First-principles data

C₆O₂F₄ (tetrafluorobenzoquinone) [P2₁/c] was studied in r²SCAN+rVV10 shifted to the HSE06 gap, where its index of refraction at 13° to the a-axis for a wavelength of 589 nm equals 1.61, its principal index of refraction at λ = 589 nm with vibration direction 32° from c equals 1.97 and its real part of the refractive index for E ∥ b at 589 nm equals 2.33. LiSr₂BiS₄ [Imma] was studied in r²SCAN shifted to the HSE06 gap + SOC, where its RI at 589 nm (along a) equals 2.97, its real part of the refractive index for E ∥ b at 589 nm equals 2.83 and its refractive index n in the crystallographic c direction at λ = 589 nm equals 3.15. Within r²SCAN+rVV10 shifted to the HSE06 gap, AsTe₂ [P2₁] is found to have a real part of the refractive index for E ∥ b at 589 nm of 4.55, an index of refraction at 33° to the a-axis for a wavelength of 589 nm of 5.47 and a principal index of refraction at λ = 589 nm with vibration direction 18° from c of 6.24. Within r²SCAN shifted to the HSE06 gap, Sr₃TeO₆ (tristrontium tellurate) [R3̄] is found to have an ordinary refractive index at 589 nm of 1.84 and a refractive index n in the crystallographic c direction at λ = 589 nm of 1.82.